Calculated properties

| Compound | Functional | Valence band offset ΔE$_v$ (positive if lower in SrBr$_2$) [eV] | Conduction band offset ΔE$_c$ (positive if lower in SrBr$_2$) [eV] |
|---|---|---|---|
| 4H-CdBr$_2$(0001) [4H polytype]/α-SrBr$_2$(100) interface | r²SCAN+rVV10 with HSE06 band edges | -1.27 | -2.89 |